Simulation summary

We ran PBE0-D3(BJ)/SMD//B3LYP-D4 on the wet-etch reaction in which aqueous NH<sub>2</sub>O⁻ breaks the Ge-Ge bond of germanium modeled as a GeH(GeH<sub>3</sub>)<sub>2</sub>-GeH<sub>3</sub> cluster (3 extra explicit H2O, [etchant] = 1 M, direct route, no adduct) (remark: this method missed its lab check; no saddle was found, so a constrained structure stands in for it; in ωB97M-V/SMD it lies below a neighboring minimum, so is no barrier from that side) and found that its free energy ΔG at 25 °C of the first activated complex, in which Ge-O forms as Ge-Ge breaks, taking the separated reactants as zero is 90.7 kJ/mol. We ran LC-ωPBE-D3(BJ)/SMD//B3LYP-D4 on the oxidation of the Si–H bond in the silicon cluster model SiH(SiH<sub>3</sub>)F–H by HO<sub>2</sub>⁻ in aqueous solution (3 more waters included explicitly, 1 mol dm⁻³ etchant, oxidation proceeds stepwise) (remark: this method missed its lab check; no saddle was found, so a constrained structure stands in for it) and found that its relative Gibbs energy of TS1 (Si-O formation, 25 °C, separated reactants taken as zero) is 24.8 kJ/mol. When the aqueous cleavage of the Si-Br bond of Si(SiH3)3-Br (a cluster model of silicon after a halogen's etch) by HO2⁻ (keeping its O-O bond) (3 additional explicit water molecules, 1 M etchant, associative mechanism) is calculated with ωB97M-V/SMD//B3LYP-D4 (remark: this method missed its lab check; no saddle was found, so a constrained structure stands in for it), the relative Gibbs energy of TS1 (Si-O formation, 25 °C, separated reactants taken as zero) is 18.0 kJ/mol and the Gibbs free energy change ΔG on going from the separated reactants to the second TS (Si–Br scission) at 25 °C is -66.7 kJ/mol. We ran ωB97M-V/SMD//B3LYP-D4 on Si–Si acid hydrolysis of SiH(SiH<sub>3</sub>)F-SiH<sub>3</sub> (silicon cluster model, aqueous, with H<sub>3</sub>O⁺) (3 additional explicit water molecules, 1 M etchant, associative mechanism) (remark: this method missed its lab check; no saddle was found, so a constrained structure stands in for it; probably too high, as the hydronium must stay beside the bond) and found that its relative Gibbs energy of TS1 (Si-O formation, 25 °C, separated reactants taken as zero) is 71.8 kJ/mol. When aqueous-phase oxidation of the Ge-Ge bond of GeH<sub>2</sub>(OH)-GeH<sub>3</sub> (Ge cluster model) by H<sub>2</sub>O<sub>2</sub> + HCl (microsolvated by 3 additional waters, 1 M etchant with its components preassociated, oxidation via a stepwise route) is calculated with ωB97M-V/SMD//B3LYP-D4 (remark: this method missed its lab check; no saddle was found, so a constrained structure stands in for it), the relative Gibbs energy of TS1 (Ge-O formation, 25 °C, separated reactants taken as zero) is 21.4 kJ/mol. When NH<sub>2</sub>O⁻-mediated Ge–Si bond scission in the SiGe model cluster GeH(SiH<sub>3</sub>)(OH)-SiH<sub>3</sub> in water (3 extra explicit H2O, [etchant] = 1 M, direct route, no adduct) is calculated with ωB97M-V/C-PCM//B3LYP-D4 (remark: this method missed its lab check; no saddle was found, so a constrained structure stands in for it), the free energy ΔG at 25 °C of the first activated complex, in which Ge-O forms as Ge-Si breaks, taking the separated reactants as zero is 74.8 kJ/mol. When the oxidation of the Cd–Se bond in the CdSe cluster model Cd(OH)(H<sub>2</sub>O)<sub>2</sub>-SeH by Br<sub>2</sub> in aqueous solution (3 more waters included explicitly, 1 mol dm⁻³ etchant, oxidation proceeds stepwise) is calculated with LC-ωPBE-D3(BJ)/SMD//B3LYP-D4 (remark: this method missed its lab check; no saddle was found, so a constrained structure stands in for it; includes the metal's uptake of water; the metal may hold too few waters), the relative Gibbs energy of TS1 (Se-Br formation, 25 °C, separated reactants taken as zero) is 8.2 kJ/mol and the relative Gibbs energy of the third transition state (Se-Br bond formation, 25 °C, separated reactants = 0) is -81.5 kJ/mol. When the cleavage of the Ge-O bond in GeF<sub>3</sub>-OSi(OH)<sub>3</sub> (a model cluster for Ge silicate) by aqueous H<sub>3</sub>PO<sub>4</sub> (3 additional explicit water molecules, 1 M etchant, associative mechanism) is calculated with r2SCAN-D4/SMD//B3LYP-D4 (remark: this method missed its lab check; no saddle was found, so a constrained structure stands in for it), the relative Gibbs energy of TS1 (Ge-O formation, 25 °C, separated reactants taken as zero) is 5.5 kJ/mol. When Si–Si bond breaking in SiF<sub>3</sub>–SiH<sub>2</sub>CH<sub>3</sub> by HF<sub>2</sub>⁻ in aqueous medium, a molecular model of carbon-doped silicon (3 additional explicit water molecules, 1 M etchant, associative mechanism) is calculated with ωB97M-V/C-PCM//B3LYP-D4 (remark: this method missed its lab check), the relative Gibbs energy of TS1 (Si-F formation, 25 °C, separated reactants taken as zero) is 22.8 kJ/mol, the G(first intermediate, adduct) − G(separated reactants) at 25 °C is -8.2 kJ/mol, the relative Gibbs energy of TS2 (Si-F formation and H transfer, 25 °C, separated reactants = 0) is 21.0 kJ/mol, the relative Gibbs energy of the adduct INT2 (25 °C, separated reactants as zero) is 20.0 kJ/mol, the Gibbs energy of the third transition state relative to the separated reactants (Si-Si breaks and 2 H transfers, 25 °C) is 80.4 kJ/mol and the relative free energy of the product complex (PC) at 25 °C, with the sum of the isolated reactants set to zero is -149.4 kJ/mol. We ran LC-ωPBE-D3(BJ)/SMD//B3LYP-D4 on the aqueous cleavage of the Ge-Ge bond of Ge(OH)-Ge at a corner of a ten-atom cage cut from germanium and capped with H, as on a (111) face (a cluster model of germanium) by water (in neat water with 3 additional explicit waters, associative route) (remark: this method missed its lab check; in ωB97M-V/SMD it lies below a neighboring minimum, so is no barrier from that side) and found that its first transition-state Gibbs energy referenced to infinitely separated reactants (germanium–oxygen bond formation and 2 hydrogen transfers, 25 °C) is 136.2 kJ/mol, its Gibbs free energy of TS3 (H transfer) relative to the separated reactants at 25 °C is 150.5 kJ/mol and its G<sub>rel</sub> of the 4th TS (H transfer, 25 °C, zero at separated reactants) is 143.4 kJ/mol. We ran LC-ωPBE-D3(BJ)/SMD//B3LYP-D4 on the aqueous cleavage of the Si-C bond of SiF3-C≡CH (a cluster model of a low-k film, as made or after a plasma) by water (in neat water with 3 additional explicit waters, associative route) (remark: this method missed its lab check; no saddle was found, so a constrained structure stands in for it; in ωB97M-V/SMD it lies below a neighboring minimum, so is no barrier from that side) and found that its relative Gibbs energy of TS1 (Si-O formation, 25 °C, separated reactants taken as zero) is 18.6 kJ/mol. When the aqueous cleavage of the Si-N bond of Si(OSiH3)(NH2)2-NHSiH3 (a cluster model of silicon oxynitride) by HF with H3PO4 (3 further explicit waters, etchant at 1 mol/L, its parts already together, associative path) is calculated with PBE0-D3(BJ)/SMD//B3LYP-D4 (remark: this method missed its lab check), the relative Gibbs energy of TS1 (Si-F formation, 25 °C, separated reactants taken as zero) is 1.1 kJ/mol, the G(first intermediate, adduct) − G(separated reactants) at 25 °C is -50.6 kJ/mol, the relative Gibbs energy of the adduct INT2 (25 °C, separated reactants as zero) is -72.3 kJ/mol, the relative Gibbs energy of the third transition state (Si-O bond formation, 25 °C, separated reactants = 0) is -33.5 kJ/mol, the relative free energy ΔG of the adduct INT3 at 25 °C with the separated reactants as reference is -65.1 kJ/mol and the relative Gibbs energy of TS4 (2 H transfers, 25 °C, separated reactants taken as zero) is -58.8 kJ/mol. We ran LC-ωPBE-D3(BJ)/SMD//B3LYP-D4 on the aqueous cleavage of the Si-H bond of Si(SiH3)2(OH)-H (a cluster model of silicon) by OH⁻ (3 further explicit waters, etchant at 1 mol/L, associative path) (remark: this method missed its lab check; no saddle was found, so a constrained structure stands in for it) and found that its relative Gibbs energy of TS1 (Si-O formation, 25 °C, separated reactants taken as zero) is 37.3 kJ/mol and its Gibbs free energy change ΔG on going from the separated reactants to the second TS (Si–H scission) at 25 °C is 46.1 kJ/mol. When the combined attack of HF and H<sub>3</sub>O⁺ on a HfF<sub>3</sub>-OHf(OH)<sub>3</sub> cluster representing HfO<sub>2</sub> with Hf–O bond rupture in aqueous medium (microsolvated by 3 additional H2O, c(preassociated etchant) = 1 mol/L, entering ligand first adds to the metal center) is calculated with LC-ωPBE-D3(BJ)/SMD//B3LYP-D4 (remark: this method missed its lab check; includes the metal's uptake of water; the metal may hold too few waters; forms with a further bridge, which can be much lower, were left out), the relative Gibbs energy of TS1 (Hf-F formation, 25 °C, separated reactants taken as zero) is -122.3 kJ/mol, the Gibbs free energy change from the separated reactants to the bond-intact intermediate bearing a new non-water ligand on the metal center at 25 °C is -196.5 kJ/mol, the Gibbs free energy change ΔG on going from the separated reactants to the second TS (Hf–O scission) at 25 °C is -148.4 kJ/mol and the relative free energy of the product complex (PC) at 25 °C, with the sum of the isolated reactants set to zero is -188.8 kJ/mol. When Si-O scission in Si(CH<sub>2</sub>NH<sub>2</sub>)(OH)<sub>2</sub>-OSiH<sub>3</sub> by H<sub>3</sub>O⁺-mediated hydrolysis in water, modelling a low-k film or a silane-derived monolayer (3 additional explicit water molecules, 1 M etchant, associative mechanism) is calculated with LC-ωPBE-D3(BJ)/SMD//B3LYP-D4 (remark: this method missed its lab check; in ωB97M-V/SMD it lies below a neighboring minimum, so is no barrier from that side), the first transition-state Gibbs energy referenced to infinitely separated reactants (silicon–oxygen bond formation and 2 hydrogen transfers, 25 °C) is 21.0 kJ/mol and the Gibbs free energy of TS2 (Si–O bond cleavage with H transfer) relative to the separated reactants at 25 °C is 24.1 kJ/mol. When the oxidation of the Si–H bond in the silicon cluster model Si(SiH<sub>3</sub>)<sub>2</sub>F–H by ClO⁻ in aqueous solution (3 more waters included explicitly, 1 mol dm⁻³ etchant, oxidation proceeds stepwise) is calculated with ωB97M-V/C-PCM//B3LYP-D4 (remark: this method missed its lab check; no saddle was found, so a constrained structure stands in for it), the relative Gibbs energy of TS1 (Si-O formation, 25 °C, separated reactants taken as zero) is 38.1 kJ/mol. We ran r2SCAN-D4/SMD//B3LYP-D4 on the scission of the Si–Si bond in the Si native oxide model cluster SiH(OSiH<sub>3</sub>)<sub>2</sub>-SiH<sub>3</sub> by aqueous OH⁻ (3 additional explicit water molecules, 1 M etchant, associative mechanism) (remark: this method missed its lab check) and found that its Gibbs free energy of the first transition state (Si-O bond formation and H transfer) relative to the separated reactants at 25 °C is 31.1 kJ/mol. When the cleavage of the Si–O bond in the Sn silicate model cluster Si(OH)<sub>3</sub>-OSn(OH)<sub>3</sub> by aqueous HF (3 additional explicit water molecules, 1 M etchant, associative mechanism) is calculated with ωB97M-V/SMD//B3LYP-D4 (remark: this method missed its lab check; includes the metal's uptake of water; the metal may hold too few waters; forms with a further bridge, which can be much lower, were left out), the relative Gibbs energy of TS1 (Si-F formation, 25 °C, separated reactants taken as zero) is -9.9 kJ/mol, the G(first intermediate, adduct) − G(separated reactants) at 25 °C is -17.0 kJ/mol, the ΔG(TS2, 2 H transfers) vs. separated reactants at 25 °C is 3.6 kJ/mol, the relative Gibbs energy of the adduct INT2 (25 °C, separated reactants as zero) is -39.1 kJ/mol and the ΔG(TS3, Si–O cleavage) vs. separated reactants at 25 °C is -21.4 kJ/mol. When Si(CH<sub>3</sub>)(OH)<sub>2</sub>–OH + H<sub>3</sub>O⁺(aq) (Si–O acid hydrolysis, low-k OSG cluster model) (3 additional explicit water molecules, 1 M etchant, associative mechanism) is calculated with r2SCAN-D4/SMD//B3LYP-D4 (remark: this method missed its lab check; in ωB97M-V/SMD it lies below a neighboring minimum, so is no barrier from that side; probably too high, as the hydronium must stay beside the bond), the Gibbs free energy of the first transition state (Si-O bond formation and H transfer) relative to the separated reactants at 25 °C is 68.0 kJ/mol and the Gibbs free energy of TS2 (Si–O bond cleavage with H transfer) relative to the separated reactants at 25 °C is 65.6 kJ/mol. When hydrolytic cleavage of the Si-P linkage of SiF<sub>3</sub>-PH<sub>2</sub> in water (cluster model of P-doped Si) (in neat water with 3 additional explicit waters, associative route) is calculated with r2SCAN-D4/SMD//B3LYP-D4 (remark: this method missed its lab check; no saddle was found, so a constrained structure stands in for it), the relative Gibbs energy of TS1 (Si-O formation, 25 °C, separated reactants taken as zero) is 24.3 kJ/mol and the G<sub>rel</sub> (TS4, Si-O formation, 25 °C, zero at separated reactants) is 6.6 kJ/mol. We ran ωB97M-V/SMD//B3LYP-D4 on the Ge(OH)<sub>3</sub>-OSiH<sub>3</sub> + H<sub>3</sub>O⁺ acid hydrolysis reaction (aqueous, Ge-O cleavage, SiGe oxide cluster model) (microsolvated with 1 extra H2O, 1 mol·L⁻¹ etchant, associative (via adduct)) (remark: this method missed its lab check; in ωB97M-V/SMD it lies below a neighboring minimum, so is no barrier from that side; with so few waters the separated reactants lie too high, so the etchant seems too reactive) and found that its Gibbs free energy of the first transition state (Ge-O bond formation and H transfer) relative to the separated reactants at 25 °C is 49.0 kJ/mol and its relative Gibbs energy of TS2 (hydrogen transfer, 25 °C, separated reactants as zero) is 47.2 kJ/mol. We ran DLPNO-CCSD(T)/CBS//B3LYP-D4 plus ωB97M-V/SMD solvation on wet etching of the Si-C bond of SiF<sub>3</sub>-CH=CH<sub>2</sub> by OH⁻ (cluster for a low-k film before or after plasma treatment) (3 additional explicit water molecules, 1 M etchant, associative mechanism) (remark: this method missed its lab check; no saddle was found, so a constrained structure stands in for it; in ωB97M-V/SMD it lies below a neighboring minimum, so is no barrier from that side) and found that its Gibbs free energy of the first transition state (Si-O bond formation and H transfer) relative to the separated reactants at 25 °C is 34.4 kJ/mol. When the Si-Si bond of the silicon cluster model Si(OH)<sub>3</sub>-Si(OH)<sub>3</sub> undergoing oxidation by H<sub>2</sub>O<sub>2</sub> in aqueous solution (3 more waters included explicitly, 1 mol dm⁻³ etchant, oxidation proceeds stepwise) is calculated with PBE0-D3(BJ)/SMD//B3LYP-D4 (remark: this method missed its lab check; in ωB97M-V/SMD it lies below a neighboring minimum, so is no barrier from that side), the Gibbs free energy of the first transition state (Si-O bond formation and H transfer) relative to the separated reactants at 25 °C is 67.8 kJ/mol. We ran PBE0-D3(BJ)/SMD//B3LYP-D4 on Nb–O bond cleavage in NbO(OH)₂-ONbO(OH)₂ (a cluster model of Nb₂O₅) by HF₂⁻ in aqueous solution (with 3 extra explicit water molecules and 1 M etchant, route where the new group first attaches to the metal) (remark: this method missed its lab check; in ωB97M-V/SMD it lies below a neighboring minimum, so is no barrier from that side; includes the metal's uptake of water; the metal may hold too few waters; forms with a further bridge, which can be much lower, were left out) and found that its Gibbs free energy of the first transition state (Nb-F bond formation and H transfer) relative to the separated reactants at 25 °C is -7.8 kJ/mol. When the hydrolytic cleavage of the Si-O bond in aqueous Si(CH<sub>3</sub>)<sub>2</sub>F-OSiH<sub>3</sub> (a cluster representing a low-k OSG dielectric) (in neat water with 3 additional explicit waters, associative route) is calculated with ωB97M-V/SMD//B3LYP-D4 (remark: this method missed its lab check; no saddle was found, so a constrained structure stands in for it; in ωB97M-V/SMD it lies below a neighboring minimum, so is no barrier from that side), the relative Gibbs energy of TS1 (Si-O formation, 25 °C, separated reactants taken as zero) is 88.1 kJ/mol. When the Si-H bond of Si(OSiH<sub>3</sub>)<sub>2</sub>(SiH<sub>3</sub>)-H, a model cluster for native silicon oxide, oxidized by aqueous H<sub>2</sub>O<sub>2</sub> with added HF (microsolvated by 3 additional waters, 1 M etchant with its components preassociated, oxidation via a stepwise route) is calculated with PBE0-D3(BJ)/SMD//B3LYP-D4 (remark: this method missed its lab check; in ωB97M-V/SMD it lies below a neighboring minimum, so is no barrier from that side), the Gibbs free energy of the first transition state (Si-O bond formation and H transfer) relative to the separated reactants at 25 °C is 64.9 kJ/mol. When the aqueous cleavage of the Si-N bond of SiF2-NH in the ring SiF2NH(SiH2NH)2 (a cluster model of silicon nitride) by water (helped by H3PO4) (3 further explicit waters, etchant at 1 mol/L, associative path) is calculated with PBE0-D3(BJ)/SMD//B3LYP-D4 (remark: this method missed its lab check; the vibrations don't confirm a saddle), the relative Gibbs energy of TS1 (Si-O formation, 25 °C, separated reactants taken as zero) is 44.6 kJ/mol. We ran r2SCAN-D4/SMD//B3LYP-D4 on the wet-etch reaction in which aqueous HF<sub>2</sub>⁻ breaks the Ge-Ge bond of germanium modeled as a Ge(OH)<sub>2</sub>F-GeH<sub>3</sub> cluster (3 additional explicit water molecules, 1 M etchant, associative mechanism) (remark: this method missed its lab check; the vibrations don't confirm a saddle) and found that its relative Gibbs energy of TS1 (Ge-F formation, 25 °C, separated reactants taken as zero) is 23.9 kJ/mol. We ran r2SCAN-D4/SMD//B3LYP-D4 on OH⁻ attack, with N(CH<sub>3</sub>)<sub>4</sub>⁺, on the Si-Si bond of SiF<sub>2</sub>-Si in water, at an edge site of a ten-atom Si cluster capped with H that models a Si(100) surface (explicit solvation by 3 extra waters, 1 molar etchant in preassociated form, associative channel) (remark: this method missed its lab check; no saddle was found, so a constrained structure stands in for it) and found that its Gibbs free energy of the first transition state (Si-O bond formation and H transfer) relative to the separated reactants at 25 °C is 38.2 kJ/mol. When the aqueous cleavage of the Ge-Si bond of Ge(SiH3)2(OH)-SiH3 (a cluster model of SiGe) by F⁻ with NH4⁺ (3 further explicit waters, etchant at 1 mol/L, its parts already together, direct path with no adduct) is calculated with ωB97M-V/C-PCM//B3LYP-D4 (remark: this method missed its lab check; no saddle was found, so a constrained structure stands in for it), the free energy ΔG at 25 °C of the first activated complex, in which Ge-F forms as Ge-Si breaks, taking the separated reactants as zero is 145.3 kJ/mol. We ran LC-ωPBE-D3(BJ)/SMD//B3LYP-D4 on the aqueous-phase attack of the HF<sub>2</sub>⁻ ion that cleaves the Si–N bond of SiF<sub>3</sub>-N(SiH<sub>3</sub>)<sub>2</sub> (a cluster representing silicon nitride) (1 M etchant, no further explicit water, associative path) (remark: this method missed its lab check; no saddle was found, so a constrained structure stands in for it; in ωB97M-V/SMD it lies below a neighboring minimum, so is no barrier from that side; with so few waters the separated reactants lie too high, so the etchant seems too reactive) and found that its relative Gibbs energy of TS1 (Si-F formation, 25 °C, separated reactants taken as zero) is 29.8 kJ/mol. When H2O attack and B-N bond breaking in B(NH<sub>2</sub>)(OH)-NHB(NH<sub>2</sub>)<sub>2</sub> (cluster representing boron nitride), in water (in neat water with 3 additional explicit waters, associative route) is calculated with r2SCAN-D4/SMD//B3LYP-D4 (remark: this method missed its lab check; in ωB97M-V/SMD it lies below a neighboring minimum, so is no barrier from that side), the relative Gibbs energy of TS1 (B-O formation, 25 °C, separated reactants taken as zero) is 69.2 kJ/mol and the Gibbs free energy of TS3 (H transfer) relative to the separated reactants at 25 °C is 17.0 kJ/mol.